Calculated properties

- Ba2Ge (Pnma): r2SCAN+rVV10 density 5.05 g/cm³, energy above competing phases -67 meV/atom, cohesive energy 3.50 eV/atom
- monoclinic CoO(OH)·H2O (Cm): r2SCAN+rVV10 density 3.75 g/cm³, cohesive energy 4.08 eV/atom; vs lab value: Co(OH)3 (phase not stated): density = 4.46 g/cm³
- orthorhombic Cr2Eu4N5H3 (Pmmm): r²SCAN density 7.74 g/cm³, energy above competing phases 82 meV/atom, cohesive energy 4.23 eV/atom, states at Fermi level 0.56 per eV per atom
- orthorhombic BiBa2O4 (Cmce): r²SCAN density 7.06 g/cm³, energy above competing phases 2 meV/atom, cohesive energy 4.76 eV/atom, states at Fermi level 0.12 per eV per atom
- cubic RhScNaAs (F-43m): r2SCAN+rVV10 density 6.39 g/cm³, energy above competing phases 339 meV/atom, cohesive energy 4.19 eV/atom
- tetragonal CuBa2TeO6 (I4/mmm): r²SCAN density 6.85 g/cm³, energy above competing phases 7 meV/atom, cohesive energy 4.73 eV/atom
- monoclinic Cr2GaRbO8 (C2/m): r²SCAN density 3.44 g/cm³, energy above competing phases -34 meV/atom, cohesive energy 4.74 eV/atom
- tetragonal GaCuSiSe4 (I-4): r2SCAN+rVV10 density 5.07 g/cm³, energy above competing phases 0 meV/atom, cohesive energy 3.79 eV/atom; vs lab value: GaCuSiSe4 (tetragonal): density = 4.71 g/cm³ (calculated from X-ray cell)
- hexagonal Pt2Sr (P6/mmm): GGA-PBE density 10.94 g/cm³, energy above competing phases 90 meV/atom, cohesive energy 4.99 eV/atom, states at Fermi level 0.28 per eV per atom; vs lab value: Pt2Sr (Cu2Mg type (C15), Fd-3m): density = 13.65 g/cm³
- orthorhombic HgLuCsTe3 (Cmcm): r²SCAN density 6.60 g/cm³, energy above competing phases -13 meV/atom, cohesive energy 3.17 eV/atom
- rhombohedral Mn3Sr5O12 (R-3): r2SCAN+U density 4.76 g/cm³, energy above competing phases 108 meV/atom, states at Fermi level 0.13 per eV per atom
- Ba2Ac4CoIn2 (Immm): r²SCAN density 7.00 g/cm³, energy above competing phases 100 meV/atom, cohesive energy 3.28 eV/atom, states at Fermi level 0.78 per eV per atom
- monoclinic KClO5 (Cm): r²SCAN density 2.13 g/cm³, energy above competing phases 351 meV/atom, cohesive energy 2.64 eV/atom
- orthorhombic MnMoP (Pnma): r²SCAN density 7.92 g/cm³, cohesive energy 4.59 eV/atom, states at Fermi level 0.446 per eV per atom
- trigonal CaI2 (P-3m1): r2SCAN+rVV10 density 4.05 g/cm³, energy above competing phases -704 meV/atom, cohesive energy 3.56 eV/atom; vs lab value: density = 3.956 g/cm³, cohesive energy = 224.7 kcal/mol, or 3.248 eV per atom
- tetragonal Mn2Rb9Se4Br5 (I4/mmm): r2SCAN+rVV10 density 3.53 g/cm³, energy above competing phases 50 meV/atom, cohesive energy 3.21 eV/atom